Simulation summary

tetragonal V4Al5 (I4/mmm, No. 139) by PET-OMat-S (machine-learned potential) => frequency of the lowest Γ-point optical mode (negative values denote imaginary frequencies) 144.0 cm⁻¹
monoclinic ZrCu7Al5 (C2, No. 5), neutral Al vacancy (next to 6 Al, 7 Cu and 1 Zr), relative to the pure elements, supercell of 26 atoms by PET-OMAD-S (machine-learned potential) => defect formation enthalpy ΔHf 2.02 eV
rhombohedral HgZn2S2Se (R3m, No. 160), (11-20)-oriented surface, slab thickness = 5.9 Å by DFT (r2SCAN) => surface energy 0.30 J m-2
monoclinic Ta3Nb5P8 (Cm, No. 8) by DFT (r2SCAN) => lattice parameter along the a axis 15.19 Å, b-axis length 3.333 Å, unit-cell edge length c 11.90 Å